First-principles data

With ωB97M-V//ωB97X-D3(BJ), we obtain for the gas-phase dissociation SnMe3(Me-amd)⁻ (rearranged) → SnMe3 + Me-amd⁻ (Me-amd: N,N'-dimethylacetamidinato) (remark: not checked against measurements; the ion is at best metastable) a ΔE_diss(0 K) of 1.04 eV.